According to r2SCAN, the (211) surface of GdTaB4 (Pbam) has an electron work function of 3.84 eV.

According to r2SCAN, Cr₂AlB₂ MAB phase(111) has an electron work function of 4.73 eV.

According to r2SCAN, SrCo₂Ga₃(110) (Cmcm) has an electron work function of 3.17 eV.

At the r2SCAN level, the (111) surface of ScAu (Pm-3m) shows an electron work function of 3.24 eV.

According to r2SCAN, YRh₃(11-22) (P6₃/mmc) has an electron work function of 4.02 eV.

At the PBEsol level, the (20-21) surface of sudburyite (PdSb) (P6₃/mmc) shows an electron work function of 4.57 eV.

At the r2SCAN level, the (100) surface of MnPtO4 (I41md) shows an electron work function of 7.10 eV.

According to r2SCAN, W₂AlB₂(130) (Cmmm) has an electron work function of 4.86 eV.

At the r2SCAN level, Ho₃N₂Se(10-12) (P6₃/mmc) shows an electron work function of 2.96 eV.

According to r2SCAN, Ho₆Tl₂C(111) (Fm-3m) has an electron work function of 3.59 eV.

According to r2SCAN, Ta₂Co(332) (I4/mcm) (nonmagnetic calculation) has an electron work function of 4.35 eV.

At the r2SCAN level, the (111) surface of YPb3 (Pm-3m) shows an electron work function of 3.78 eV.

According to r2SCAN, Y₅SiS₄(001) (I4/m) has an electron work function of 2.56 eV.

According to r2SCAN, Ta₂PtBe₂(210) (P4/mbm) has an electron work function of 4.81 eV.

According to r2SCAN, the (110) surface of Sr2Au3Bi (Fmmm) has an electron work function of 3.50 eV.

At the r2SCAN level, HoHfB₄(10-12) (P6/mmm) shows an electron work function of 3.64 eV.

According to r2SCAN, B2 TiCo(110) (Pm-3m) has an electron work function of 4.17 eV.

According to r2SCAN, Hf₃Zr₉O₄(10-14) (R32) has an electron work function of 3.43 eV.

According to r2SCAN, Ba₆AgO₂(20-1) (C2/m) has an electron work function of 2.33 eV.

At the r2SCAN level, V₆Mo₅Ir(123) (Immm) shows an electron work function of 4.63 eV.

At the r2SCAN level, Co₂Si₃(11-23) (P6₃/mmc) (nonmagnetic calculation) shows an electron work function of 4.58 eV.

According to r2SCAN, Ti₆N(2-1-11) (P-31m) has an electron work function of 3.92 eV.

According to r2SCAN, SrNi₅As₃(130) (Cmcm) (nonmagnetic calculation) has an electron work function of 3.95 eV.

At the r2SCAN level, CaPd₃O₄(110) (Pm-3n) shows an electron work function of 4.29 eV.

According to r²SCAN+rVV10, Zr₃Ag₄Zn₂(100) (Cccm) has an electron work function of 4.79 eV.

At the r2SCAN level, Pd₅CdP(113) (P4/mmm) shows an electron work function of 4.65 eV.

According to r2SCAN, PrSn₂(010) (Cmmm) has an electron work function of 4.43 eV.

At the r2SCAN level, MnP-type NiSi(012) (Pnma) (nonmagnetic calculation) shows an electron work function of 4.67 eV. Measurements on NiSi (Pnma) find a work function of 4.84 eV (approximate value).

At the r2SCAN level, D019 Ti₃In(20-21) (P6₃/mmc) shows an electron work function of 4.14 eV.

At the r2SCAN level, V₆AlGe(211) (Pm-3) shows an electron work function of 4.04 eV.

At the r2SCAN level, the (11-1) surface of Ta2NbC2 (C2/c) shows an electron work function of 3.61 eV.

According to r²SCAN+rVV10, the (101) surface of LaGaTe2 (Cmcm) has an electron work function of 3.29 eV.